{"compound": "gaseous ZnEt(OEt)", "system": "name: ethoxo(ethyl)zinc", "method": "binary-encounter-Bethe (BEB) theory on G0W0 levels//ωB97X-D3(BJ)", "remark": "this method missed its lab check", "peak total electron-impact ionization cross section [Å²]": 16.6}